Calculated properties

Compound; Symmetry; Case; lab value; Method; Remark; Result
Mg3Au4Al; No. 123; -; -; PET-OMat-S (machine-learned potential); -; lowest optical-branch frequency at the BZ center (negative for an imaginary mode) 37.85 1/cm
Lu2In2GaN5; No. 166; -; -; TPSS; -; directionally averaged hole effective mass (harmonic mean) 0.648 mₑ
In4Ga3P3As4; No. 160; uniaxial [0001] strain of -3%; -; r²SCAN; -; lowest optical-branch frequency at the BZ center (negative for an imaginary mode) 30.57 1/cm
MgSnO3; No. 62; -; -; PBEsol; -; lowest optical-branch frequency at the BZ center (negative for an imaginary mode) -147.5 1/cm
Na2LiSb; No. 194; -; -; r²SCAN; -; conduction-band effective mass 0.16 mₑ
CaF2-type CoSi2; -; uniaxial [111] strain of -3%; -; r2SCAN-L; -; calculated Eg 0.00 eV
Hf3S3Se2Te; No. 156; -; -; HSE06+D3(BJ); doubtful: it includes the strain energy of another functional's geometry; formation energy from the elements -1.59 eV per atom
Nb5Pt; No. 12; -; -; r²SCAN; -; formation energy from the elements -0.28 eV per atom
WTaSi2; P-6m2; -; -; PET-OMAD-S (machine-learned potential); -; lowest optical-branch frequency at the BZ center (negative for an imaginary mode) 126.5 1/cm
Ag2TlInI4; No. 10; -; -; GAM; doubtful; conduction-band effective mass 0.41 mₑ
TaVGe; No. 69; in the TaNbGe lattice; -; vdW-DF-C09; -; density of states N(E) averaged over approximately EF ± 0.2 eV 0.922 states/eV per atom
MgYAgCu; No. 216; -; -; TM; -; volume 19.3 A^3/atom
Ca3PbO5; No. 215; -; -; r²SCAN; -; volume 16.3 A^3/atom
Al4AsSb3; Pmm2; -; -; r²SCAN; -; calculated Eg 1.17 eV
gamma-Si3N4; Fd-3m; +0.8% uniaxial strain along [001]; unstrained Si3N4 (γ, Fd-3m): density 3.93 g/cm³ (structural data); r²SCAN; -; "volumetric mass density 4.017 g/cc; mean distance to the closest neighbouring atom 1.804 Å; d_min(Si–first shell) 1.776 Å; d_max from Si to its first coordination shell 1.889 Å; mean transverse normal strain -0.206 %"
Li4HfPtO6; C2; -; -; PBEsol; -; total (electronic + ionic) dielectric constant 20.0